Calculated properties

- low-cristobalite SiO2(101) (single-silanol coverage: 4.9 nm⁻²), band of the Hf-N stretch of N bonded to two C and Hf (mixed with the rock of CH3 bonded to N; symmetric N-C stretch of CH3 bonded to N; one mode per cell) at the reacting site after the step O-H* + HfCp(NMe2)3 → O-Hf(NMe2)3* + CpH, 1.6 nm² cell: rev-vdW-DF2 (remark: such values missed their lab check in r2SCAN+rVV10; the product may have lower forms) ν̃_harm 527 cm^-1
- silicon (100)-(2×1) surface with one OH group and one hydrogen atom per dimer and the groups lined up on one side of the row, band of the rock of CH3 bonded to C (mixed with the rock of CH3 bonded to N; the highest in wavenumber of 3 such; 2 modes per cell) at the reacting site after the step O-H* + Hf(NEtMe)4 → O-Hf(NEtMe)3* + HNEtMe, 1.2 nm² cell: r2SCAN+rVV10 (remark: the product may have lower forms) intensity-weighted mean harmonic frequency 1101 cm^-1
- amorphous InGaZnO4 with 6.9 OH per nm², band of the O-H stretch of hydrogen-bonded OH bonded to Ga and In (the higher in wavenumber of 2 such; one mode per cell) at the reacting site before the step O-H* + O-WF5* → (O)2WF4* + HF (earlier: WF6 binds at O-H and loses F as HF), 1.2 nm² cell: r2SCAN+rVV10 (remark: such values missed their lab check in r2SCAN+rVV10; one small patch, and a learned potential made the glass) ν̃_harm 3639 cm^-1, ω_harm (D in place of H) 2650 cm^-1
- (0001) surface of β-Si3N4 bearing 6.0 NH2 and 6.0 NH per square nanometer, band of the twist of NH2 bonded to Hf and Si (mixed with the rock of NH2 bonded to Si; the higher in wavenumber of 2 such; one mode per cell) at the reacting site after the step N-H* + N-Hf(NH2)3* → (N)2Hf(NH2)2* + NH3 (earlier: HfCl4 binds at N-H and loses Cl as HCl, then NH3 replaces the grafted group's Cl with NH2, releasing HCl (three times)), 1.5 nm² cell: DFT-PBEsol (remark: such values missed their lab check in r2SCAN+rVV10; the product may have lower forms) ν̃_harm 957 cm^-1